Computed values

crystal; space group; system; method; remark; result
Ti3MoRu2; P4/mmm; Au substituting for Ru, 1 in 8; HISS; -; density of states within about 0.4 eV of the Fermi level 0.479 states/eV per atom
double perovskite Sr2AlNbO6; -; substitutional Ir impurity at the Al site (IrAl), 1 out of 4; r2SCAN; -; "lattice constant a 7.835 Å; mean distance from the doped site to its 6 nearest neighbours 1.993 Å; change in volume per atom 1.832 %"
Ti5TaRu6; Immm; -; PET-OMat-S (machine-learned potential); -; "shear modulus (Hill average) 107.1 GPa; Young's modulus (Hill average) 274.9 GPa; Poisson's ratio (Hill average) 0.283; longitudinal speed of sound in a polycrystal 6.089 km/s; transverse speed of sound in a polycrystal 3.347 km/s; elastic Debye temperature 451.8 K"
Mn2Rh3Ge; P-3m1; (11-20) surface plane, 6.4 Å thick film; HSE06; doubtful: it includes the strain energy of another functional's geometry; surface energy 1.84 J/m²
Ti4SbN2S; P-6m2; (11-20) surface, 6.4 Å film; r2SCAN; -; density of states within about 0.2 eV of the Fermi level 0.573 states/eV per atom
BaZrO3; Imma; substitutional Bi impurity at the Zr site (BiZr), 1 out of 8; LDA; doubtful; "net spin moment of the cell 0.000 μB; largest spin moment on one atom 0.000 μB"
CrB; -; (100) film, about 9 Å thick, with Mo for the outermost Cr; HSE06; -; density of states within about 0.2 eV of the Fermi level 0.364 states/eV per atom
Sc8FeCu2; C2/m; neutral Sc interstitial, 33-atom cell, from the pure elements; HSE06; doubtful: it includes the strain energy of another functional's geometry; formation energy 3.31 eV
Heusler ScPd2Sn; Fm-3m; -; r²SCAN+SOC; -; formation energy -0.90 eV per atom
Zn5S2SeTe2; Cm; Cl substituting for S (site 1 of 2), 1 in 6; LDA; doubtful: it includes the strain energy of another functional's geometry; substitution energy 1.56 eV
CrAsS4; C2/m; -; r²SCAN+rVV10; -; volume 21.0 Å³ per atom
In2Al5P3As4; P1; -; HSE06; -; "calculated widest gap near the Fermi level 1.922 eV; calculated gap between filled and empty levels 1.922 eV"